First-principles data

AlAgCo$_2$ (space group P$\bar{6}$m2)
functional: SCAN
N(E) within ~0.2 eV of E$_F$: 0.516 states/eV per atom
average band velocity magnitude at E$_F$: 3.956 10⁵ m/s
spin polarization near E$_F$: -30.27 %
maximum site-projected spin moment: 1.600 Bohr magnetons

CuCl2 (space group P4/mmm)
functional: PBE+D4
N(E) within ~0.2 eV of E$_F$: 0.552 states/eV per atom
average band velocity magnitude at E$_F$: 4.297 10⁵ m/s
energy per atom referenced to the R$\bar{3}$m structure: 186.1 meV per atom

Mn3Fe3GaBi (space group P-6m2), -3% uniaxial strain along [0001]
functional: DFT (PBE)
N(E) within ~0.2 eV of E$_F$: 0.777 states/eV per atom
spin polarization near E$_F$: 21.06 %
maximum site-projected spin moment: 1.978 Bohr magnetons
ΔE vs. the undeformed cell: 7.953 meV per atom
stress along the uniaxial loading direction (positive for tension): -6.762 GPa

In$_3$Ag$_5$Cu$_2$ (space group Pm)
functional: WC
N(E) within ~0.2 eV of E$_F$: 0.311 states/eV per atom

Ge$_3$SiC$_2$ (space group P3m1), at p = 2 GPa
functional: r²SCAN+SOC
N(E) within ~0.2 eV of E$_F$: 0.275 states/eV per atom

RuW (space group P4/mmm)
functional: DFT (r2SCAN)
N(E) within ~0.2 eV of E$_F$: 0.936 states/eV per atom
average band velocity magnitude at E$_F$: 6.184 10⁵ m/s

rock-salt TaC
functional: DFT-LDA
N(E) within ~0.2 eV of E$_F$: 0.305 states/eV per atom
average band velocity magnitude at E$_F$: 9.841 10⁵ m/s

Nb4AsP3 (space group C2)
functional: DFT-LDA
remark: doubtful
N(E) within ~0.2 eV of E$_F$: 0.118 states/eV per atom

AlGa$_3$N$_2$As$_2$ (space group Cmm2), in the unit cell of Ga$_3$AlN$_2$P$_2$
functional: DFT (PBEsol)
N(E) within ~0.2 eV of E$_F$: 0.137 states/eV per atom

Al$_2$AgNiRu (space group I4mm)
functional: DFT (r2SCAN)
N(E) within ~0.2 eV of E$_F$: 0.447 states/eV per atom

WZrS4 (space group P-6m2)
functional: DFT-LDA
remark: doubtful
N(E) within ~0.2 eV of E$_F$: 0.198 states/eV per atom

WC-type NbN (space group P-6m2)
functional: DFT (r2SCAN)
N(E) within ~0.2 eV of E$_F$: 0.088 states/eV per atom